{"formula": "Si2CN4", "sg": "#41", "case": "magnesium-for-silicon substitution (MgSi)", "xc": "DFT (r2SCAN)", "remark": "this charge state isn't settled", "distance from the Mg atom to its nearest neighbour, N (charge +4) [Å]": 1.94, "displacement of the Mg atom from the lattice site (charge +4) [Å]": 3.63, "distance from the Mg atom to its nearest neighbour, N (charge -1) [Å]": 1.97, "displacement of the Mg atom from the lattice site (charge -1) [Å]": 0.19, "distance from the Mg atom to its nearest neighbour, N (charge -2) [Å]": 1.98, "displacement of the Mg atom from the lattice site (charge -2) [Å]": 0.27}
{"formula": "clean (110) surface of molybdenum", "case": "Mo(CO)6 adsorbed on a full inhibitor layer of aniline (bound by aniline → C6H6N* + ½ H2; 2.6 per nm²), 1.54 nm² supercell, gas pressure 10 Pa", "xc": "transition-state theory on optB88-vdW//r2SCAN+rVV10", "remark": "not checked against measurements; with estimated vibrations", "log10 of the equilibrium fractional coverage by the intact molecule, ignoring reactions (250 °C)": -7.6}